Computed values

r²SCAN with HSE06 band edges run on TcSi3/a-HfO2 (remark: a learned potential made the glass; doubtful) finished: hole injection barrier = 4.00 eV
r²SCAN with HSE06 band edges run on IrSc/a-SiO2 (remark: a learned potential made the glass; doubtful) finished: hole injection barrier = 5.89 eV
r²SCAN with HSE06 band edges run on HfTi on amorphous HfO2 (remark: a learned potential made the glass; doubtful) finished: hole injection barrier = 4.30 eV
r²SCAN with HSE06 band edges run on Ti3Si/a-Al2O3 (remark: a learned potential made the glass; doubtful) finished: hole injection barrier = 4.71 eV